Sc8Ir4ZnIn (C2/m, No. 12) by PBEsol → electronic density of states near the Fermi level (within about 0.4 eV) 0.659 states/eV per atom, mixing energy relative to Sc4Ir2In and Sc4Ir2Zn in the R-3m structure 5.692 meV/atom
ordered TaMoSe3.5Te0.5 (Pm, No. 6), neutral selenium-on-molybdenum antisite (next to 6 Se), supercell size: 24 atoms by MS-PBEl → electronic density of states near the Fermi level (within about 0.4 eV) 0.483 states/eV per atom
Hf4O (Pm-3m), Zr substituting for Hf (14-fold site), 1 in 32 by r2SCAN → electronic density of states near the Fermi level (within about 0.4 eV) 0.669 states/eV per atom
Pd5Ge (C2/m, No. 12) by BEEF-vdW → electronic density of states near the Fermi level (within about 0.4 eV) 0.708 states/eV per atom